Relaxed structures from a DFT study of these cases:
- (cyclopentadienyl)tris(dimethylamido)hafnium adsorbed on a full inhibitor layer of butyl(dimethylamino)dimethylsilane (bound by SiMe2(nBu)(NMe2) → SiC8H20N* + ½ H2; 1.9 per nm²) on bare Ru(0001)
- the reaction HfCp(NMe2)3 → C11H22HfN3* + H* (by C-H scission; HfCp(NMe2)3 = (cyclopentadienyl)tris(dimethylamido)hafnium) at a full inhibitor layer of butyl(dimethylamino)dimethylsilane (bound by SiMe2(nBu)(NMe2) → SiC8H20N* + ½ H2; 1.9 per nm²) on bare Ru(0001)
- the reaction HfCp(NMe2)3 → Hf(C5H5)(NMe2)2* + NMe2* (HfCp(NMe2)3 = (cyclopentadienyl)tris(dimethylamido)hafnium) at a full inhibitor layer of butyl(dimethylamino)dimethylsilane (bound by SiMe2(nBu)(NMe2) → SiC8H20N* + ½ H2; 1.9 per nm²) on bare Ru(0001)
- the reaction [C8H20NSi]* + HfCp(NMe2)3 → NMe2* + [C8H20NSi]Hf(C5H5)(NMe2)2* (HfCp(NMe2)3 = (cyclopentadienyl)tris(dimethylamido)hafnium) at a full inhibitor layer of butyl(dimethylamino)dimethylsilane (bound by SiMe2(nBu)(NMe2) → SiC8H20N* + ½ H2; 1.9 per nm²) on bare Ru(0001)
- (cyclopentadienyl)tris(dimethylamido)hafnium adsorbed on a full inhibitor layer of butyl(dimethylamino)dimethylsilane (bound by SiMe2(nBu)(NMe2) → SiC8H20N* + ½ H2; 1.9 per nm²), less one molecule per cell, on bare Ru(0001)
- the reaction HfCp(NMe2)3 → C11H22HfN3* + H* (by C-H scission; HfCp(NMe2)3 = (cyclopentadienyl)tris(dimethylamido)hafnium) at a full inhibitor layer of butyl(dimethylamino)dimethylsilane (bound by SiMe2(nBu)(NMe2) → SiC8H20N* + ½ H2; 1.9 per nm²), less one molecule per cell, on bare Ru(0001)

They can include metastable forms and reference structures, such as a clean host or a free molecule. Learned potentials proposed many of the starting structures, and made any amorphous part.

A slab (C35H83HfN6Ru100Si3), relaxed in r2SCAN+rVV10 with the first 50 atoms held:
228
Lattice="13.485 0 0 -6.7425 11.6784 0 0 0 30" pbc="T T F"
Ru 0 1.557 6
Ru 2.697 1.557 6
Ru 5.394 1.557 6
Ru 8.091 1.557 6
Ru 10.788 1.557 6
Ru -1.349 3.893 6
Ru 1.348 3.893 6
Ru 4.045 3.893 6
Ru 6.742 3.893 6
Ru 9.439 3.893 6
Ru -2.697 6.229 6
Ru 0 6.229 6
Ru 2.697 6.229 6
Ru 5.394 6.229 6
Ru 8.091 6.229 6
Ru -4.046 8.564 6
Ru -1.349 8.564 6
Ru 1.348 8.564 6
Ru 4.045 8.564 6
Ru 6.742 8.564 6
Ru -5.394 10.9 6
Ru -2.697 10.9 6
Ru 0 10.9 6
Ru 2.697 10.9 6
Ru 5.394 10.9 6
Ru 1.348 0.779 8.126
Ru 4.045 0.779 8.126
Ru 6.742 0.779 8.126
Ru 9.439 0.779 8.126
Ru 12.136 0.779 8.126
Ru 0 3.114 8.126
Ru 2.697 3.114 8.126
Ru 5.394 3.114 8.126
Ru 8.091 3.114 8.126
Ru 10.788 3.114 8.126
Ru -1.349 5.45 8.126
Ru 1.348 5.45 8.126
Ru 4.045 5.45 8.126
Ru 6.742 5.45 8.126
Ru 9.439 5.45 8.126
Ru -2.697 7.786 8.126
Ru 0 7.786 8.126
Ru 2.697 7.786 8.126
Ru 5.394 7.786 8.126
Ru 8.091 7.786 8.126
Ru -4.046 10.121 8.126
Ru -1.349 10.121 8.126
Ru 1.348 10.121 8.126
Ru 4.045 10.121 8.126
Ru 6.742 10.121 8.126
Ru 2.699 1.566 10.227
Ru 1.347 3.89 10.242
Ru 4.045 3.892 10.25
Ru -2.695 6.216 10.238
Ru 2.692 6.227 10.245
Ru 5.392 6.223 10.248
Ru -4.061 8.561 10.238
Ru -1.332 8.562 10.249
Ru 4.035 8.558 10.242
Ru -2.679 10.895 10.249
Ru 0.002 10.897 10.231
Ru 2.688 10.902 10.245
Ru -0.003 1.548 10.273
Ru 10.8 1.546 10.257
Ru 5.4 1.564 10.257
Ru 8.091 1.558 10.254
Ru -1.35 3.891 10.255
Ru 6.742 3.89 10.25
Ru 9.436 3.889 10.261
Ru 0 6.238 10.259
Ru 8.085 6.232 10.252
Ru 1.341 8.565 10.255
Ru 6.752 8.574 10.255
Ru -5.398 10.907 10.253
Ru 5.397 10.906 10.253
Ru 1.364 0.784 12.307
Ru 4.053 0.787 12.3
Ru 6.763 0.752 12.287
Ru 9.398 0.79 12.291
Ru -0.005 3.132 12.29
Ru 8.104 3.096 12.295
Ru 10.786 3.112 12.315
Ru -1.333 5.422 12.311
Ru 1.362 5.412 12.284
Ru 4.009 5.474 12.281
Ru 6.774 5.465 12.284
Ru 9.424 5.452 12.325
Ru 2.687 7.75 12.285
Ru -2.722 7.792 12.286
Ru 5.41 7.781 12.312
Ru 8.089 7.757 12.301
Ru -4.047 10.103 12.292
Ru -1.382 10.076 12.339
Ru 4.017 10.088 12.29
Ru 6.691 10.099 12.349
Ru 1.333 10.151 12.293
Ru 12.14 0.797 12.406
Ru 2.701 3.091 12.352
Ru 5.416 3.16 12.379
Ru 0.037 7.781 12.399
H 10.78 4.654 13.392
C 2.999 1.762 14.049
C -2.474 9.241 14.028
C 5.402 9.505 14.011
H -2.856 8.146 14.148
H 4.251 9.705 14.121
H 3.818 0.932 14.158
H 5.483 8.456 14.402
H -3.329 9.823 14.446
H 2.101 1.266 14.467
H 6.585 5.147 14.64
N 5.36 3.428 14.734
H 4.847 5.497 14.694
H 9.997 0.114 14.836
N 12.05 0.677 14.814
H 10.302 1.851 14.799
H 0.255 5.734 14.84
H 2.074 7.318 14.798
N 0.029 7.83 14.771
H 7.41 2.968 14.867
H 8.888 5.004 14.865
H 2.647 5.091 14.899
H 6.344 1.582 15.044
H -1.418 6.284 14.953
H 1.755 9.049 14.974
H 0.396 1.703 15.092
H -1.036 2.728 15.063
C 5.624 4.832 15.081
H -5.115 11.116 15.051
C 10.649 0.903 15.226
H 0.58 10.947 15.162
C 6.461 2.632 15.303
Si 3.711 2.92 15.308
C -0.394 6.505 15.266
C 1.403 8.056 15.259
Si -1.124 9.126 15.301
Si 5.914 10.719 15.315
H -1.054 11.465 15.319
C -0.641 1.766 15.41
H 8.44 7.156 15.423
C 2.646 4.396 15.747
H 1.621 3.996 15.754
C -5.776 10.732 15.827
C -0.327 10.765 15.752
C 9.205 4.824 15.895
H -5.482 9.69 15.994
H 9.739 3.906 16.124
H 5.694 4.969 16.172
H 10.552 0.944 16.323
H 6.515 2.743 16.397
H -0.33 6.461 16.364
H 1.458 7.94 16.353
H -0.685 1.734 16.513
C 8.243 6.898 16.472
H 7.166 6.751 16.59
H 5.176 8.141 16.624
H -2.537 7.602 16.704
H 3.897 10.298 16.685
H 4.48 1.033 16.775
H -5.621 11.285 16.76
C 3.932 1.965 16.922
N 8.972 5.689 16.853
H 3.049 6.186 16.912
C -1.969 8.518 16.878
C 4.971 10.267 16.901
C 2.94 5.108 17.082
H 8.551 7.731 17.107
H -2.681 9.289 17.194
C -0.107 11.105 17.23
H 6.869 0.498 17.312
H 2.935 1.701 17.29
H -1.532 3.824 17.253
H 1.929 10.432 17.331
C 5.308 8.871 17.432
H 3.892 4.783 17.519
H 4.436 2.526 17.716
H 0.898 5.225 17.689
H -1.286 8.336 17.712
H 6.367 8.824 17.719
H 5.151 11.025 17.675
H -1.035 10.963 17.797
H -1.902 5.409 17.931
H 0.771 9.257 17.91
C 1.008 10.326 17.913
H 6.335 4.573 17.962
C 1.844 4.878 18.116
C -1.729 4.352 18.195
H 1.729 3.798 18.275
H 11.028 1.788 18.415
H 3.396 8.557 18.356
C 4.453 8.435 18.622
H -0.82 4.32 18.807
H 4.591 7.362 18.797
N 10.613 3.792 18.909
C 6.851 4.566 18.91
H 7.65 2.496 19.012
Hf 9.259 5.263 18.96
C 10.837 2.421 19.292
H 2.132 6.661 19.315
C 1.244 10.786 19.345
H 8.3 0.155 19.371
C 2.098 5.576 19.444
C 7.541 3.469 19.467
H 8.422 8.088 19.507
H -3.551 8.992 19.459
H 6.534 6.641 19.663
N -3.322 6.914 19.741
H 9.97 2.019 19.815
C 6.962 5.659 19.807
H 2.019 10.197 19.838
H 4.561 10.271 19.781
H 3.054 5.265 19.876
H -1.421 7.822 19.904
C -4.061 8.146 19.94
C 4.754 9.202 19.901
H 0.329 10.702 19.939
H 11.71 2.331 19.953
H 1.317 5.352 20.175
H -1.45 6.079 20.223
H 5.806 9.092 20.184
C -2.01 7.006 20.348
C 8.09 3.885 20.707
H 4.146 8.848 20.736
C 7.724 5.234 20.921
H -4.172 8.388 21.009
H 8.686 3.282 21.375
H -2.085 7.211 21.427
H 7.995 5.84 21.773

A slab (C24H60N3Ru100Si3), relaxed in r2SCAN+rVV10 with the first 50 atoms held:
190
Lattice="13.485 0 0 -6.7425 11.6784 0 0 0 27.5" pbc="T T F"
Ru 0 1.557 6
Ru 2.697 1.557 6
Ru 5.394 1.557 6
Ru 8.091 1.557 6
Ru 10.788 1.557 6
Ru -1.349 3.893 6
Ru 1.348 3.893 6
Ru 4.045 3.893 6
Ru 6.742 3.893 6
Ru 9.439 3.893 6
Ru -2.697 6.229 6
Ru 0 6.229 6
Ru 2.697 6.229 6
Ru 5.394 6.229 6
Ru 8.091 6.229 6
Ru -4.046 8.564 6
Ru -1.349 8.564 6
Ru 1.348 8.564 6
Ru 4.045 8.564 6
Ru 6.742 8.564 6
Ru -5.394 10.9 6
Ru -2.697 10.9 6
Ru 0 10.9 6
Ru 2.697 10.9 6
Ru 5.394 10.9 6
Ru 1.348 0.779 8.126
Ru 4.045 0.779 8.126
Ru 6.742 0.779 8.126
Ru 9.439 0.779 8.126
Ru 12.136 0.779 8.126
Ru 0 3.114 8.126
Ru 2.697 3.114 8.126
Ru 5.394 3.114 8.126
Ru 8.091 3.114 8.126
Ru 10.788 3.114 8.126
Ru -1.349 5.45 8.126
Ru 1.348 5.45 8.126
Ru 4.045 5.45 8.126
Ru 6.742 5.45 8.126
Ru 9.439 5.45 8.126
Ru -2.697 7.786 8.126
Ru 0 7.786 8.126
Ru 2.697 7.786 8.126
Ru 5.394 7.786 8.126
Ru 8.091 7.786 8.126
Ru -4.046 10.121 8.126
Ru -1.349 10.121 8.126
Ru 1.348 10.121 8.126
Ru 4.045 10.121 8.126
Ru 6.742 10.121 8.126
Ru 2.699 1.568 10.231
Ru 1.346 3.89 10.245
Ru -2.696 6.214 10.237
Ru 2.693 6.229 10.245
Ru 5.39 6.222 10.248
Ru -4.06 8.561 10.241
Ru -1.333 8.561 10.248
Ru 4.034 8.557 10.241
Ru -0.001 10.898 10.233
Ru 2.686 10.903 10.243
Ru -0.005 1.55 10.274
Ru 5.401 1.566 10.258
Ru 8.091 1.559 10.257
Ru 10.8 1.551 10.263
Ru -1.351 3.889 10.254
Ru 4.046 3.892 10.253
Ru 6.743 3.891 10.255
Ru 9.437 3.887 10.26
Ru -0.005 6.238 10.26
Ru 8.087 6.23 10.254
Ru 1.34 8.567 10.254
Ru 6.75 8.574 10.254
Ru -5.397 10.909 10.25
Ru -2.68 10.893 10.25
Ru 5.396 10.908 10.251
Ru 6.76 0.747 12.288
Ru 1.363 0.783 12.305
Ru 4.049 0.788 12.301
Ru 9.404 0.785 12.294
Ru -0.018 3.136 12.292
Ru 8.121 3.107 12.297
Ru 10.784 3.136 12.302
Ru -1.356 5.414 12.295
Ru 1.36 5.417 12.282
Ru 9.439 5.437 12.299
Ru 4.008 5.473 12.284
Ru 6.776 5.47 12.289
Ru -2.728 7.781 12.289
Ru 2.685 7.75 12.287
Ru 5.407 7.784 12.314
Ru 8.087 7.756 12.298
Ru -4.046 10.105 12.292
Ru -1.388 10.074 12.34
Ru 4.017 10.086 12.288
Ru 6.686 10.1 12.339
Ru 1.331 10.151 12.293
Ru 12.136 0.797 12.417
Ru 2.708 3.088 12.352
Ru 5.422 3.168 12.387
Ru 0.035 7.779 12.401
C -2.488 9.232 14.021
C 5.404 9.496 13.993
C 3.037 1.788 14.066
H -2.892 8.142 14.138
H 4.256 9.707 14.116
H 3.84 0.944 14.165
H 5.479 8.448 14.39
H -3.338 9.82 14.441
H 2.14 1.312 14.501
N 5.438 3.418 14.723
H 6.727 5.096 14.674
N -0.01 7.787 14.745
H 9.995 0.09 14.815
N 12.05 0.658 14.802
H 10.299 1.834 14.842
H 7.482 2.917 14.839
H 5.002 5.506 14.797
H 0.232 5.692 14.805
H -1.455 6.226 14.843
H 2.031 7.261 14.803
H 2.806 5.137 14.871
H 6.39 1.536 14.955
H 1.72 8.992 15.001
H -5.113 11.11 14.996
H 0.393 1.68 15.126
H -1.036 2.712 15.058
C 5.766 4.8 15.128
C 10.646 0.87 15.227
C -0.446 6.45 15.207
H 0.561 10.884 15.153
C 6.526 2.573 15.256
Si 3.783 2.941 15.319
C 1.358 7.997 15.262
Si -1.157 9.082 15.318
Si 5.926 10.7 15.314
H -1.066 11.421 15.34
C -0.652 1.751 15.417
H 1.694 4.066 15.639
C 2.728 4.434 15.711
C -5.755 10.716 15.783
C -0.338 10.712 15.758
H -5.456 9.675 15.942
H 5.884 4.875 16.22
H 10.556 0.874 16.323
H -0.438 6.389 16.304
H 6.58 2.641 16.351
H 1.391 7.865 16.353
H -0.727 1.726 16.515
H 5.233 8.08 16.569
H -2.644 7.594 16.676
H 3.93 10.223 16.691
H -5.585 11.266 16.714
H 4.546 1.059 16.787
C 3.995 1.99 16.929
H 2.954 6.216 16.928
C -2.012 8.461 16.878
C 5.007 10.203 16.889
C 2.946 5.129 17.068
H -2.665 9.262 17.241
C -0.088 11.051 17.232
H 6.901 0.439 17.307
H 2.999 1.724 17.297
H 1.937 10.344 17.288
C 5.379 8.799 17.384
H 3.926 4.887 17.495
H 6.445 8.756 17.639
H 4.495 2.558 17.718
H 0.892 5.026 17.673
H -1.33 8.203 17.693
H 5.187 10.945 17.678
H -1.008 10.919 17.813
H 0.775 9.198 17.919
C 1.031 10.262 17.897
C 1.873 4.777 18.093
H 1.866 3.693 18.25
H 3.496 8.406 18.34
C 4.562 8.334 18.589
H 4.761 7.272 18.766
H 8.37 0.112 19.315
H 2.044 6.578 19.285
C 1.316 10.743 19.313
C 2.061 5.494 19.422
H 4.604 10.175 19.749
H 2.107 10.158 19.784
H 3.022 5.237 19.876
C 4.847 9.117 19.863
H 0.423 10.663 19.939
H 1.276 5.234 20.135
H 5.904 9.048 20.133
H 4.264 8.735 20.703

A slab (C35H83HfN6Ru100Si3, net moment 0.6 μB), relaxed in r2SCAN+rVV10 with the first 50 atoms held:
228
Lattice="13.485 0 0 -6.7425 11.6784 0 0 0 30" pbc="T T F"
Ru 0 1.557 6
Ru 2.697 1.557 6
Ru 5.394 1.557 6
Ru 8.091 1.557 6
Ru 10.788 1.557 6
Ru -1.349 3.893 6
Ru 1.348 3.893 6
Ru 4.045 3.893 6
Ru 6.742 3.893 6
Ru 9.439 3.893 6
Ru -2.697 6.229 6
Ru 0 6.229 6
Ru 2.697 6.229 6
Ru 5.394 6.229 6
Ru 8.091 6.229 6
Ru -4.046 8.564 6
Ru -1.349 8.564 6
Ru 1.348 8.564 6
Ru 4.045 8.564 6
Ru 6.742 8.564 6
Ru -5.394 10.9 6
Ru -2.697 10.9 6
Ru 0 10.9 6
Ru 2.697 10.9 6
Ru 5.394 10.9 6
Ru 1.348 0.779 8.126
Ru 4.045 0.779 8.126
Ru 6.742 0.779 8.126
Ru 9.439 0.779 8.126
Ru 12.136 0.779 8.126
Ru 0 3.114 8.126
Ru 2.697 3.114 8.126
Ru 5.394 3.114 8.126
Ru 8.091 3.114 8.126
Ru 10.788 3.114 8.126
Ru -1.349 5.45 8.126
Ru 1.348 5.45 8.126
Ru 4.045 5.45 8.126
Ru 6.742 5.45 8.126
Ru 9.439 5.45 8.126
Ru -2.697 7.786 8.126
Ru 0 7.786 8.126
Ru 2.697 7.786 8.126
Ru 5.394 7.786 8.126
Ru 8.091 7.786 8.126
Ru -4.046 10.121 8.126
Ru -1.349 10.121 8.126
Ru 1.348 10.121 8.126
Ru 4.045 10.121 8.126
Ru 6.742 10.121 8.126
Ru 2.7 1.566 10.23
Ru 1.347 3.89 10.242
Ru -2.695 6.216 10.238
Ru 2.693 6.228 10.246
Ru 5.392 6.223 10.249
Ru -4.06 8.561 10.239
Ru -1.332 8.562 10.249
Ru 4.035 8.558 10.243
Ru 0.001 10.897 10.231
Ru 2.688 10.903 10.245
Ru -0.003 1.548 10.272
Ru 10.799 1.546 10.255
Ru 5.4 1.564 10.257
Ru 8.091 1.558 10.254
Ru -1.349 3.891 10.255
Ru 4.045 3.892 10.25
Ru 6.743 3.89 10.251
Ru 9.437 3.889 10.262
Ru 0 6.238 10.258
Ru 8.085 6.233 10.251
Ru 1.341 8.565 10.255
Ru 6.752 8.575 10.255
Ru -5.397 10.907 10.252
Ru -2.679 10.895 10.25
Ru 5.398 10.907 10.254
Ru 1.363 0.782 12.305
Ru 4.05 0.788 12.302
Ru 6.763 0.75 12.287
Ru 9.398 0.789 12.29
Ru -0.003 3.131 12.289
Ru 8.106 3.095 12.294
Ru 10.786 3.114 12.314
Ru -1.334 5.422 12.31
Ru 1.361 5.413 12.283
Ru 4.009 5.474 12.281
Ru 6.774 5.467 12.285
Ru 9.423 5.45 12.322
Ru 2.687 7.75 12.286
Ru -2.723 7.791 12.287
Ru 5.41 7.782 12.313
Ru 8.089 7.759 12.3
Ru -4.047 10.104 12.293
Ru -1.383 10.075 12.34
Ru 4.018 10.088 12.291
Ru 6.691 10.101 12.348
Ru 1.334 10.151 12.292
Ru 12.139 0.798 12.409
Ru 2.704 3.088 12.353
Ru 5.419 3.161 12.38
Ru 0.036 7.781 12.401
H 10.784 4.654 13.387
C -2.475 9.237 14.029
C 5.405 9.514 14.013
C 3.02 1.779 14.065
H -2.855 8.14 14.147
H 4.255 9.711 14.123
H 3.831 0.944 14.168
H 5.488 8.467 14.409
H -3.332 9.816 14.448
H 2.122 1.294 14.491
H 6.648 5.131 14.617
N 5.397 3.43 14.722
H 4.915 5.507 14.714
H 9.992 0.124 14.831
N 12.045 0.689 14.805
H 10.295 1.864 14.802
H 7.445 2.947 14.844
H 0.267 5.733 14.832
H 2.075 7.326 14.791
N 0.027 7.828 14.764
H 2.729 5.122 14.871
H 6.362 1.569 15.025
H 8.951 4.983 14.981
H -1.41 6.271 14.959
H 1.747 9.057 14.959
H -5.12 11.128 15.03
H 0.388 1.725 15.082
H -1.051 2.744 15.056
C 5.69 4.827 15.074
C 10.643 0.913 15.221
C 1.401 8.064 15.249
H 0.566 10.945 15.155
C 6.494 2.618 15.281
Si 3.748 2.941 15.313
C -0.385 6.499 15.263
Si -1.13 9.118 15.311
Si 5.913 10.735 15.316
H -1.069 11.458 15.33
C -0.65 1.784 15.401
H 8.635 7.225 15.509
H 1.661 4.051 15.7
C 2.693 4.432 15.722
C -5.775 10.757 15.818
C -0.334 10.76 15.755
C 9.245 4.816 16.016
H -5.478 9.72 16.005
H 5.796 4.947 16.164
H 10.55 0.949 16.318
H 9.766 3.902 16.279
H 1.458 7.954 16.343
H 6.558 2.733 16.375
H -0.312 6.456 16.36
H -0.694 1.752 16.503
H 7.229 6.765 16.48
C 8.312 6.93 16.517
H 5.18 8.153 16.625
H -2.523 7.58 16.725
H 3.898 10.307 16.685
H -5.615 11.328 16.739
H 4.516 1.071 16.8
C 3.97 2.005 16.936
H 3.002 6.232 16.896
C -1.967 8.505 16.887
C 4.973 10.28 16.899
N 9.017 5.73 16.958
C 2.958 5.149 17.059
H 8.513 7.757 17.203
H -2.69 9.268 17.198
C -0.1 11.103 17.229
H 6.887 0.493 17.306
H 2.974 1.747 17.311
H 1.928 10.403 17.314
H -1.51 3.826 17.377
C 5.315 8.886 17.431
H 3.934 4.879 17.482
H 4.476 2.578 17.72
H 0.916 5.123 17.678
H -1.283 8.342 17.724
H 6.376 8.839 17.71
H 5.15 11.04 17.673
H -1.025 10.971 17.803
H 0.761 9.253 17.927
C 1.013 10.319 17.91
H 6.329 4.718 18.049
H -1.848 5.427 18.034
C 1.887 4.851 18.102
H 1.849 3.769 18.276
C -1.709 4.37 18.31
H 3.41 8.566 18.369
H 10.94 1.834 18.485
C 4.469 8.45 18.627
H 4.615 7.378 18.804
H -0.81 4.316 18.938
N 10.607 3.848 19.007
C 6.84 4.693 18.999
Hf 9.264 5.34 19.042
H 7.601 2.607 19.09
H 8.354 0.161 19.332
H 2.072 6.666 19.272
C 1.276 10.798 19.33
C 10.778 2.464 19.372
C 2.099 5.583 19.419
H 8.491 8.211 19.517
H -3.456 9.073 19.526
C 7.509 3.581 19.551
H 6.569 6.771 19.762
N -3.3 6.988 19.819
H 2.045 10.202 19.825
H 4.573 10.289 19.784
H 9.899 2.09 19.894
H 3.071 5.335 19.856
C 6.975 5.779 19.901
C 4.777 9.222 19.902
H 0.367 10.744 19.936
H 11.65 2.328 20.028
H -1.364 7.823 19.99
C -4.007 8.241 19.988
H 1.331 5.328 20.153
H 5.833 9.122 20.175
H -1.476 6.095 20.369
C -1.999 7.049 20.45
H 4.181 8.862 20.744
C 8.061 3.978 20.796
C 7.722 5.332 21.017
H -4.152 8.49 21.051
H 8.642 3.357 21.462
H -2.083 7.294 21.519
H 8.004 5.928 21.871

A slab (C35H83HfN6Ru100Si3), relaxed in r2SCAN+rVV10 with the first 50 atoms held:
228
Lattice="13.485 0 0 -6.7425 11.6784 0 0 0 30" pbc="T T F"
Ru 0 1.557 6
Ru 2.697 1.557 6
Ru 5.394 1.557 6
Ru 8.091 1.557 6
Ru 10.788 1.557 6
Ru -1.349 3.893 6
Ru 1.348 3.893 6
Ru 4.045 3.893 6
Ru 6.742 3.893 6
Ru 9.439 3.893 6
Ru -2.697 6.229 6
Ru 0 6.229 6
Ru 2.697 6.229 6
Ru 5.394 6.229 6
Ru 8.091 6.229 6
Ru -4.046 8.564 6
Ru -1.349 8.564 6
Ru 1.348 8.564 6
Ru 4.045 8.564 6
Ru 6.742 8.564 6
Ru -5.394 10.9 6
Ru -2.697 10.9 6
Ru 0 10.9 6
Ru 2.697 10.9 6
Ru 5.394 10.9 6
Ru 1.348 0.779 8.126
Ru 4.045 0.779 8.126
Ru 6.742 0.779 8.126
Ru 9.439 0.779 8.126
Ru 12.136 0.779 8.126
Ru 0 3.114 8.126
Ru 2.697 3.114 8.126
Ru 5.394 3.114 8.126
Ru 8.091 3.114 8.126
Ru 10.788 3.114 8.126
Ru -1.349 5.45 8.126
Ru 1.348 5.45 8.126
Ru 4.045 5.45 8.126
Ru 6.742 5.45 8.126
Ru 9.439 5.45 8.126
Ru -2.697 7.786 8.126
Ru 0 7.786 8.126
Ru 2.697 7.786 8.126
Ru 5.394 7.786 8.126
Ru 8.091 7.786 8.126
Ru -4.046 10.121 8.126
Ru -1.349 10.121 8.126
Ru 1.348 10.121 8.126
Ru 4.045 10.121 8.126
Ru 6.742 10.121 8.126
Ru 5.397 1.542 10.246
Ru -1.346 3.893 10.245
Ru 1.339 3.889 10.247
Ru 4.046 3.902 10.214
Ru 2.701 6.225 10.248
Ru -4.057 8.556 10.244
Ru -1.337 8.568 10.239
Ru 4.043 8.568 10.24
Ru 0.005 10.904 10.223
Ru 2.7 10.895 10.248
Ru -0.009 1.55 10.263
Ru 2.692 1.56 10.262
Ru 8.085 1.555 10.258
Ru 10.791 1.558 10.255
Ru 6.743 3.897 10.259
Ru 9.439 3.899 10.256
Ru -2.695 6.215 10.263
Ru -0.015 6.233 10.255
Ru 5.393 6.224 10.262
Ru 8.089 6.222 10.268
Ru 1.339 8.564 10.257
Ru 6.742 8.574 10.253
Ru -5.408 10.909 10.253
Ru -2.688 10.903 10.254
Ru 5.394 10.906 10.257
Ru 1.356 0.802 12.303
Ru 4.042 0.781 12.292
Ru 6.739 0.76 12.292
Ru 9.397 0.791 12.286
Ru 0.021 3.108 12.275
Ru 2.692 3.125 12.331
Ru 5.385 3.088 12.299
Ru 8.098 3.089 12.293
Ru 10.767 3.132 12.286
Ru 4.045 5.418 12.343
Ru 9.44 5.441 12.297
Ru 1.347 5.468 12.277
Ru -2.7 7.801 12.301
Ru 0.053 7.791 12.295
Ru 2.687 7.788 12.294
Ru 5.379 7.783 12.278
Ru 8.073 7.766 12.286
Ru -4.027 10.122 12.297
Ru 1.341 10.101 12.304
Ru 4.012 10.081 12.276
Ru 12.094 0.783 12.387
Ru -1.329 5.441 12.426
Ru 6.764 5.459 12.403
Ru -1.383 10.114 12.364
Ru 6.724 10.114 12.359
C 4.195 4.016 14.026
C -2.576 9.431 13.999
H 4.977 3.165 14.164
H -2.682 8.314 14.235
H -3.638 9.846 14.197
H 3.264 3.55 14.441
H 9.688 0.771 14.514
N -1.165 5.486 14.547
C 6.598 9.943 14.498
H 1.462 1.429 14.613
N 11.81 0.823 14.656
H 10.981 2.769 14.673
N 6.687 5.385 14.748
H 0.85 6.007 14.734
H 4.392 7.505 14.693
H -0.733 2.698 14.85
H 8.543 4.381 14.805
H 5.763 9.285 14.781
H 1.502 10.083 14.775
H 3.721 10.862 14.799
H 3.869 0.53 14.946
H 7.144 3.311 14.917
H 0.521 4.288 14.912
H 7.517 9.464 14.862
C 10.511 0.25 15.043
H -3.13 5.857 14.957
H 8.266 6.77 14.97
H 6.655 7.486 14.97
C 11.818 2.213 15.132
C 7.541 4.28 15.236
C 0.145 5.284 15.164
H 3.023 6.642 15.248
H 5.545 0.806 15.282
Si 4.949 5.192 15.262
C 7.231 6.632 15.312
H 0.659 11.547 15.31
C -2.131 5.71 15.357
Si 6.394 11.52 15.407
C 1.174 0.901 15.537
C 4.074 6.838 15.509
Si -1.82 10.108 15.606
C 0.948 10.543 15.623
C 4.662 0.287 15.671
H 0.88 7.955 15.733
H 2.01 0.258 15.811
N -0.185 9.747 16.008
H 10.326 0.39 16.118
H 11.672 2.269 16.219
H 1.066 1.655 16.324
H 7.634 4.297 16.33
H 0.099 5.409 16.252
H -1.971 5.733 16.435
H 7.219 6.608 16.413
C 0.236 8.447 16.476
H 1.657 10.625 16.463
H -0.618 7.798 16.671
H 3.809 8.621 16.663
C 4.128 7.586 16.848
H -2.815 8.18 16.83
H -3.919 9.54 16.811
H 5.553 3.394 16.897
C 5.024 4.346 16.943
C -2.866 9.268 16.93
H 3.909 1.839 16.979
C 4.309 0.823 17.063
H 10.279 3.843 17.21
H 5.156 7.658 17.227
H 4.968 10.576 17.237
C 5.896 11.16 17.203
H 4.009 4.141 17.292
H 0.813 8.541 17.407
H 7.14 9.41 17.43
H 3.504 0.229 17.513
H 9.084 6.402 17.512
H 2.229 6.847 17.499
H 6.311 1.417 17.575
H 12.428 0.414 17.745
H 5.509 4.975 17.697
H 0.442 3.589 17.753
H -5.532 10.903 17.848
C 3.22 7.014 17.933
H -2.564 9.529 17.948
C 6.994 10.377 17.932
C 5.496 0.833 18.022
H -0.853 11.493 18.127
H -0.859 2.501 18.241
H 3.577 6.035 18.257
C 9.229 6.094 18.535
C -0.174 3.276 18.608
H 9.064 0.643 18.712
H 8.395 2.27 18.699
H 0.582 5.845 18.835
H 7.541 4.674 18.87
H 2.762 8.927 18.851
Hf 10.595 4.014 19.021
H -2.431 7.207 19.129
C 3.107 7.931 19.143
N -0.913 4.395 19.179
C 8.976 1.565 19.306
H 4.775 2.434 19.292
H 0.489 2.803 19.347
C 8.411 5.187 19.256
C 5.127 1.403 19.384
C -3.22 6.519 19.391
C 6.712 10.13 19.409
H 5.715 9.688 19.514
N 10.279 2.11 19.638
H 4.076 8.05 19.634
H 7.755 8.236 19.605
C -0.016 5.421 19.655
H 4.323 0.82 19.843
H 2.407 7.537 19.884
H -4.728 9.641 19.944
H 6.673 11.094 19.928
H 11.163 0.23 19.987
H 5.974 1.398 20.073
H -0.568 6.232 20.127
C 7.751 9.228 20.062
H 8.388 1.329 20.206
H 0.694 5.017 20.392
C 11.039 1.207 20.471
C 8.949 5.044 20.555
C -3.376 5.857 20.632
H 12.032 1.613 20.675
H 7.564 9.103 21.131
H 8.558 4.417 21.341
H 10.542 1.032 21.437
H -2.734 5.961 21.495
